DFT results

Calculations on Ar (100)/SrO (100) with r2SCAN+rVV10 yield a work of separation per unit area of 0.150 J/m2, a shortest interatomic distance across the interface of 3.45 Å and a potential step due to the interface dipole of -0.373 eV.

Calculations on PtTe (0001)/Co2FeAl (111) with r2SCAN+rVV10 yield a work of separation per unit area of 2.54 J/m2, a shortest interatomic distance across the interface of 2.53 Å and a CPD of 0.759 eV.

With r2SCAN+rVV10, we obtain for Nb2AlC (0001)/TiN (100) a work of separation per unit area of 2.98 J/m2, a shortest interatomic distance across the interface of 2.21 Å and a CPD of 2.09 eV.

Calculations on Pt (100)/PtSb (10-10) with r2SCAN+rVV10 yield a work of separation per unit area of 2.94 J/m2, a shortest interatomic distance across the interface of 2.54 Å and a CPD of 1.21 eV.

With r2SCAN+rVV10, we obtain for I41/amd Sn(100) on C2/m NbSb2(20-1) a work of separation per unit area of 1.25 J/m2, a shortest interatomic distance across the interface of 2.93 Å and a CPD of -0.876 eV.

Calculations on PbSe (110)/ZrSiO4 (100) with r2SCAN+rVV10 yield a work of separation per unit area of 0.898 J/m2, a shortest interatomic distance across the interface of 2.34 Å and a potential step due to the interface dipole of -0.557 eV.

Calculations on TiAl3 (112)/Ta2O5 (100) with r2SCAN+rVV10 (remark: this method failed a lab check: work of separation) yield a work of separation per unit area of 1.63 J/m2.

With r2SCAN+rVV10, we obtain for MgAs4 (101)/Ge (100), coincidence cell 2 a work of separation per unit area of 0.949 J/m2, a shortest interatomic distance across the interface of 2.48 Å and a potential step due to the interface dipole of -0.255 eV.

With r2SCAN+rVV10, we obtain for NdGa2 (0001)/Rb2Se (111) (remark: this method failed a lab check: work of separation) a work of separation per unit area of 0.466 J/m2.

Calculations on Pm-3m NiAl(110) on Cmc21 Si2N2O(110) with r2SCAN+rVV10 (remark: this method failed a lab check: work of separation) yield a work of separation per unit area of 1.71 J/m2.

With r2SCAN+rVV10, we obtain for Ti5Te4 (100)/Cu (100), coincidence cell 3 a work of separation per unit area of 1.00 J/m2, a shortest interatomic distance across the interface of 2.47 Å and a CPD of -0.840 eV.

With r2SCAN+rVV10, we obtain for ThTe (110)/Cu (111), coincidence cell 2 a work of separation per unit area of 2.25 J/m2, a shortest interatomic distance across the interface of 2.69 Å and a CPD of -2.31 eV.